We ran CCSD(T)//PBE0-D3(BJ) on the gas-phase reaction MoO2Br2 + SiH4 → MoO2HBr + SiH3Br (remark: not checked against measurements) and found that its one-step barrier height in enthalpy at 298 K with respect to the free reactants is 108.3 kJ mol⁻¹. When the gas-phase reaction Zr(MeCp)2Me(OMe) + H2O → Zr(MeCp)2Me(OH) + MeOH is calculated with PBE0-D3(BJ) (remark: not checked against measurements; the saddle lies below the separated products; the barrier from the reactants' complex may be much higher), the one-step barrier height in enthalpy at 298 K with respect to the free reactants is 9.8 kJ mol⁻¹ and the entropic term ΔS‡ of the one-step barrier at 298 K and 1 bar, measured from separated reactants is -172 J/(mol K). We ran PW6B95-D3(BJ)//ωB97X-D3(BJ) on the gas-phase reaction MoO2Br2 + Si(OH)(OSiH3)3 → MoO(OSi(OSiH3)3)(OH)Br2 (second reactant: a molecular model of a lone silanol; surface modeled: silica) (remark: not checked against measurements) and found that its enthalpic barrier at 298 K from infinitely separated reactants along the singlet reaction path is 46.8 kJ mol⁻¹. When the gas-phase reaction Ge(OiPr)2 → Ge(OH)(OiPr) + propene is calculated with PBE0-D3(BJ) (remark: not checked against measurements), the one-step activation enthalpy at 298 K is 246.1 kJ mol⁻¹ and the molar entropy of activation for one step at 298 K and 1 bar is 6 J/(mol K).